DFT results

With vdW-DF-cx, we obtain for trigonal ZnCuO₂ (P3m1) (+2% strain along the [11̄00] axis, no transverse cell relaxation) a DOS near E_F (about ±0.2 eV) of 0.748 states/eV per atom, a Fermi-surface average of v_F of 2.002 10⁵ m/s, a strain energy of 3.052 meV per atom and a σ (uniaxial, tension positive) of 3.629 GPa. Calculations on tetragonal Ag₅ScAs (P4/mmm) (biaxially strained by +2% in the (001) plane, cell otherwise fixed) with r2SCAN+SOC yield a DOS near E_F (about ±0.2 eV) of 0.497 states/eV per atom, a strain energy of 8.219 meV per atom and an average in-plane normal stress (+ tensile, − compressive) of 3.199 GPa. Calculations on orthorhombic Sn₂GaBa₂ (Cmc2₁) (in the Ba₂GaBi₂ lattice) with DFT-PBEsol yield a DOS near E_F (about ±0.2 eV) of 0.756 states/eV per atom. With WC, we obtain for Hf4Se (Pm-3m) a DOS near E_F (about ±0.2 eV) of 0.719 states/eV per atom. With DFT-PBEsol, we obtain for cubic AgCu₇ (Fm3̄m) a DOS near E_F (about ±0.2 eV) of 0.317 states/eV per atom. With DFT-PBEsol, we obtain for tetragonal Y₄La₄Ba (I4/mmm) a DOS near E_F (about ±0.2 eV) of 1.516 states/eV per atom, an arithmetic mean of the Voigt and Reuss shear moduli of 19.64 GPa, a Hill-averaged Young's modulus of 48.37 GPa, an elastic modulus C11 of 61.06 GPa, an elastic modulus C12 of 4.34 GPa and an elastic modulus C13 of 22.81 GPa. Calculations on PbO2 (Fm-3m) (at 3 GPa) with DFT (LDA) yield a DOS near E_F (about ±0.2 eV) of 0.220 states/eV per atom and a Fermi-surface average of v_F of 2.275 10⁵ m/s. Calculations on monoclinic Ni₂Rh₃Mo₅ (Cm) (10 GPa) with r2SCAN+rVV10 yield a DOS near E_F (about ±0.2 eV) of 0.841 states/eV per atom. Calculations on tetragonal Al₃Rh₄W (I4/mmm) with DFT-r2SCAN yield a DOS near E_F (about ±0.2 eV) of 0.808 states/eV per atom. With DFT-PBEsol, we obtain for orthorhombic NiPd₃Ti₂Ge₃ (Amm2) ((001) in-plane biaxial strain of -0.75%) a DOS near E_F (about ±0.2 eV) of 0.940 states/eV per atom, a strain energy of 1.497 meV per atom and an average in-plane normal stress (+ tensile, − compressive) of -1.868 GPa. With WC, we obtain for hexagonal PtCo₃ (P6̄m2) a DOS near E_F (about ±0.2 eV) of 0.918 states/eV per atom, a Fermi-surface average of v_F of 3.354 10⁵ m/s, a spin polarization near the Fermi level of -63.42 % and a largest local spin magnetic moment μ_spin of 1.735 μ_B. With DFT-PBEsol, we obtain for rhombohedral In₂AgCu₂Pd₃ (R3m) (in the Pd₃Au₂AgIn₂ lattice) a DOS near E_F (about ±0.2 eV) of 0.391 states/eV per atom. With mBEEF, we obtain for trigonal Al₂CuNi₃ (P3m1) a DOS near E_F (about ±0.2 eV) of 0.653 states/eV per atom. With DFT (LDA), we obtain for monoclinic TiSb₃P (Pm) (uniaxial [010] strain of +1%) a DOS near E_F (about ±0.2 eV) of 0.671 states/eV per atom, a strain energy of 0.886 meV per atom and a σ (uniaxial, tension positive) of 0.992 GPa. Calculations on orthorhombic GaAg₇ (Fmmm) with DFT-PBEsol yield a DOS near E_F (about ±0.2 eV) of 0.279 states/eV per atom, an arithmetic mean of the Voigt and Reuss shear moduli of 24.58 GPa, a Hill-averaged Young's modulus of 68.90 GPa, a ν_VRH of 0.401, a speed of sound (longitudinal, polycrystalline) of 3.792 km/s and a transverse elastic wave velocity in the polycrystal of 1.540 km/s. With DFT-r2SCAN, we obtain for Y3NiCd2 (P-3m1) (on the lattice of Y3PtCd2) a DOS near E_F (about ±0.2 eV) of 0.624 states/eV per atom. With DFT-r2SCAN, we obtain for orthorhombic Pd₂Nb (Immm) (+3% strain along the [100] axis, no transverse cell relaxation) a DOS near E_F (about ±0.2 eV) of 0.609 states/eV per atom, a Fermi-surface average of v_F of 5.215 10⁵ m/s, a strain energy of 11.91 meV per atom and a σ (uniaxial, tension positive) of 7.674 GPa. Calculations on Ca2YO3 (P-3m1) with r2SCAN+D3(BJ)-ATM yield a DOS near E_F (about ±0.2 eV) of 0.171 states/eV per atom. With rev-vdW-DF2, we obtain for NbMo2S3Se3 (P3m1) (-1% uniaxial strain along [1-100]) a DOS near E_F (about ±0.2 eV) of 0.315 states/eV per atom, a strain energy of 1.094 meV per atom and a σ (uniaxial, tension positive) of -1.687 GPa. With DFT-HSE06, we obtain for tetragonal InCoMn (I4mm) a DOS near E_F (about ±0.2 eV) of 0.381 states/eV per atom, a spin polarization near the Fermi level of -41.25 % and a largest local spin magnetic moment μ_spin of 4.074 μ_B. Calculations on orthorhombic IrGe (Pnma) with WC yield a DOS near E_F (about ±0.2 eV) of 0.556 states/eV per atom. Calculations on Gd3Pd3AlGa2 (Amm2) with DFT-PBEsol yield a DOS near E_F (about ±0.2 eV) of 0.751 states/eV per atom, a spin polarization near the Fermi level of -4.66 % and a largest local spin magnetic moment μ_spin of 6.818 μ_B. Calculations on monoclinic Mo₂Lu₂C₃ (C2/m) ((001) in-plane biaxial strain of +1.5%) with DFT (LDA) yield a DOS near E_F (about ±0.2 eV) of 0.331 states/eV per atom. Calculations on WGa (I41/amd) with DFT-r2SCAN yield a DOS near E_F (about ±0.2 eV) of 0.493 states/eV per atom.